Calculated properties

| Crystal | Symmetry | Case | Method | Remark | Result |
|---|---|---|---|---|---|
| Ag2HgGeS4 | #7 | Sb_Ge | r²SCAN with HSE06 band edges | further charges may be stable | transition level above valence band (+1/-1) 1.18 eV; transition level below conduction band (+1/-1) 0.35 eV |
| CuSiF6·4H2O | P21/c | (001) surface, ending in FH2 over FO | r²SCAN+rVV10 | - | surface energy 0.39 J/m² |
| L10 iron platinum | - | single strontium impurity atom | r2SCAN | it replaces Fe; with a chemical potential of -0.43 eV for the replaced atom | heat of solution from its element 1.60 eV |
| Cr2N | P-31m | dilute Si solute | r2SCAN | it replaces Cr; with a chemical potential of 0.0 eV for the replaced atom | heat of solution from its element 1.45 eV |
| PtP2S6 | #5 | As_S, direct coordinates 0.24 0.16 0.24, Wyckoff symbol 4c | r²SCAN+rVV10 with HSE06 band edges | - | transition level above valence band (+1/0) 0.51 eV; transition level below conduction band (+1/0) 1.41 eV |
| nickel rhodium phosphide (NiRhP) | #129 | V_Ni×, Ni-rich conditions | r2SCAN | - | unrelaxed formation energy 0.84 eV; change of net moment 0.0 μB |
| monoclinic gallia | - | S_O-Zr_Ga | PBE0 | S_O–Zr_Ga(+5) may not be converged; the host may rearrange around S_O–Zr_Ga(+5) | transition level above valence band (+5/+3) 1.36 eV |
| intermetallic La2Sn5(010) surface | #65 | Sn termination above La | r2SCAN | - | work function 3.33 eV |
| SrBiSe2F | #129 | V_Se, growth environment most conducive to this defect, lattice site 2c (0.25, 0.25, 0.81) | r²SCAN+rVV10 with HSE06 band edges | further charges may be stable; By its imaginary polar vibration the perfect crystal would distort at 0 K, and these numbers are for the undistorted form | formation energy with Fermi level at valence band top (charge +2) -0.82 eV; formation energy with Fermi level at valence band top (charge +1) 0.17 eV; formation energy with Fermi level at valence band top (charge 0) 1.17 eV |
| anatase TiO2 | I41/amd | interstitial Cu | DD-RSH-CAM | further charges may be stable | zero phonon line (electron capture at charge +3) 3.76 eV; relaxation energy (electron capture at charge +3) 1.33 eV; emission peak if radiative (electron capture at charge +3) 2.43 eV; emission width at 300 K (electron capture at charge +3) 0.82 eV |
| LaOs2Si2 | I4/mmm | (001) surface, ending in half a plane of La over Si | r2SCAN | - | work function 2.04 eV |
| Nb3B2 | P4/mbm | (110) surface, ending in Nb over 2 Nb and, on the other side, ending in B over Nb2B2 | r2SCAN | - | mean surface energy 3.31 J/m²; mean tensile surface stress averaged over directions 2.8 N/m |